## YScCu2O4 (space group P-3m1, no. 164), (11-20) face, 8.4-Å-thick slab
HISS results
theoretical Eg (direct): 3.889 eV

## CdZnSeTe (space group Pmn21, no. 31), Ga substituting for Zn (Ga_Zn), x_Ga = 12.5%
DFT-HSE06 results
theoretical largest energy gap near the Fermi level: 0.862 eV
theoretical E_gap (HOMO-LUMO): 0.000 eV

## MgSbSe2Br (space group C2/m, no. 12), (110) face, 11.3-Å-thick slab
WC results
theoretical Eg (direct): 1.702 eV

## Ca3ZnO (space group R-3m, no. 166), N substituting for O (N_O), substitution level 1/7
DFT-HSE06 results
density of states within about 0.4 eV of the Fermi energy: 0.414 states/eV per atom

## Sc5CN4 (space group I4/m, no. 87), (001) face, 4.5-Å-thick slab
DFT-PBEsol results
γ_surf: 1.4 J m-2

## Bi4Te3S3 (space group Pmn21, no. 31)
HSE06+D3 results
mixing enthalpy with respect to Pnma Bi2S3 and Pnma Bi2Te3: 49.08 meV atom⁻¹

## Ba2CuGe2O7 (space group P-421m), (100) surface, 12.7 Å film
DFT-r2SCAN results
IP: 4.1 eV

## Sc6As2Te3Se (space group C2/m, no. 12), neutral vacant Sc site (Va_Sc) (next to 2 As, 1 Se and 3 Te), periodic cell with 36 atoms
HSEsol results
density of states within about 0.4 eV of the Fermi energy: 0.358 states/eV per atom

## MgCd2Hg4Te7 (space group P1, no. 1), Ag substituting for Hg (Ag_Hg) (site 2 of 4), substitution level 1/8
rev-vdW-DF2 results
remark: doubtful: it includes the strain energy of another functional's geometry
substitution energy E_sub: 0.5 eV

## Pd2Ag7 (space group P-31m, no. 162), (10-10) face, 12.8-Å-thick slab
DFT-PBEsol results
workfunction: 4.5 eV

## Ti2HfCN2 (space group P-3m1), S substituting for N (site 3 of 3), 1 in 16
DFT-r2SCAN results
remark: doubtful
substitution energy E_sub: 3.2 eV

## ScInS3 (space group P21/m, no. 11), sheet, 2 monolayers
r²SCAN+D3(BJ) results
conduction band minimum below the vacuum level: 4.6 eV